{"formula": "hexagonal V4AuCuC2", "sg": "No. 187", "xc": "HISS", "theoretical bandgap [eV]": 0.00}
{"formula": "rhombohedral LaCuAuAg", "sg": "No. 160", "xc": "PBEsol", "theoretical bandgap [eV]": 0.00}
{"formula": "orthorhombic Sr2Ru4Si2AsP", "sg": "No. 38", "xc": "HSE06", "theoretical bandgap [eV]": 0.00}
{"formula": "monoclinic Ag2HgSnS2TeSe", "sg": "No. 8", "xc": "HSE06", "theoretical bandgap [eV]": 0.51}
{"formula": "Sn4Te3S2Se3", "sg": "Cm", "xc": "r2SCAN+D3(BJ)", "theoretical bandgap [eV]": 0.00}
{"formula": "monoclinic ordered Hf0.75Zr1.25S", "sg": "No. 8", "xc": "r2SCAN+SOC", "theoretical bandgap [eV]": 0.00}
{"formula": "CsGaSe2", "sg": "C2/c", "xc": "PBEsol", "theoretical bandgap [eV]": 2.46}
{"formula": "orthorhombic CdSn3TeSSe2", "sg": "No. 38", "xc": "HISS+SOC", "theoretical bandgap [eV]": 0.00}
{"formula": "trigonal CsK2ScP2O8", "sg": "No. 164", "xc": "HSE12", "theoretical bandgap [eV]": 6.82}
{"formula": "tetragonal Cs2MgBr4", "sg": "No. 139", "xc": "r2SCAN", "theoretical bandgap [eV]": 4.49}
{"formula": "orthorhombic VMo2NbC4", "sg": "No. 65", "xc": "HSE12s", "theoretical bandgap [eV]": 0.00}
{"formula": "LuBiO4", "sg": "C2/c", "xc": "DD-r2SCANH", "theoretical bandgap [eV]": 2.35}
{"formula": "orthorhombic InAl3P2As2", "sg": "No. 38", "case": "uniaxial strain ∥ [100]: +2.4%", "xc": "PBE0", "theoretical bandgap [eV]": 2.69}
{"formula": "orthorhombic Ag3TaSe2Te2", "sg": "No. 35", "xc": "r2SCANh", "theoretical bandgap [eV]": 2.04}
{"formula": "tetragonal Co4Rh", "sg": "No. 87", "case": "+1% isotropic strain within the (001) plane", "xc": "r2SCAN", "theoretical bandgap [eV]": 0.00}
{"formula": "BaO2", "sg": "Cmcm", "case": "-2.4% uniaxial strain along [010]", "xc": "HSE06", "theoretical bandgap [eV]": 4.26}
{"formula": "orthorhombic InAl2Sb3", "sg": "No. 31", "xc": "PBEsol0", "theoretical bandgap [eV]": 1.83}
{"formula": "orthorhombic MgPd5", "sg": "No. 65", "case": "-1.2% isotropic strain within the (001) plane", "xc": "HISS", "theoretical bandgap [eV]": 0.00}
{"formula": "orthorhombic ordered Sn0.25Si0.75", "sg": "No. 59", "case": "uniaxial strain ∥ [010]: -3%", "xc": "HSE06", "theoretical bandgap [eV]": 0.86}
{"formula": "HfZr2Co3Zn3In3", "sg": "Imm2", "case": "+1.5% biaxial strain in the (001) plane", "xc": "HSE06", "remark": "doubtful: the gap is so narrow that the bands may be crossed or inverted", "theoretical bandgap [eV]": 0.11}
{"formula": "TaPt5", "sg": "Cmmm", "xc": "HSE06", "theoretical bandgap [eV]": 0.00}
{"formula": "monoclinic NiPSe3 (nickel phosphorus triselenide)", "sg": "No. 12", "case": "+3.6% isotropic strain within the (001) plane", "xc": "HSE06", "remark": "not the ground state", "theoretical bandgap [eV]": 1.65, "measured": "unstrained NiPSe3 (C2/m): optical gap = 1.2 eV"}
{"formula": "Be3CdZn3Te7", "sg": "R3m", "xc": "vdW-DF3-opt2", "theoretical bandgap [eV]": 1.27}
{"formula": "anatase-type stannic oxide", "sg": "No. 141", "xc": "r2SCAN0", "theoretical bandgap [eV]": 4.55, "measured": "SnO2 (phase not stated): band gap = 3.5 eV (approximate value, undoped n-type)"}